Computed values

Crystal  System  Theory  Remark  lg of the uptake rate on CoSi2(111) relative to that on Si3N4, at 250 °C  lg of the uptake rate on CoSi2(111) relative to that on Si3N4, at 400 °C
bare CoSi2(111), ending in a Si-Co-Si trilayer versus amorphous Si3N4 with 4.3 NH2 and 4.3 NH per nm²  initial uptake of MoF6 with no inhibitor, partial pressure of the precursor: 10 Pa  transition-state theory on rev-vdW-DF2//r2SCAN+rVV10 (no better than guessing on published processes)  this method missed its lab check on sticking probabilities; first steps on ideal surfaces, not a film's selectivity; one patch of a glass that a learned potential made; the slab has a lower form; this approach missed its lab check on selectivity; uptake on CoSi2(111) may be too high  2.2  2.7